DFT results

formula	symmetry	theory	net magnetization [Bohr magnetons per atom]
YbB4	#127	r²SCAN	0.00